| Crystal | Method | Minimum distance across the interface d_min [angstrom] | Interfacial dipole shift [eV] |
|---|---|---|---|
| cubic HfRu(110) grown on cubic BaSnO3(110) | r2SCAN+rVV10 | 2.00 | -0.0616 |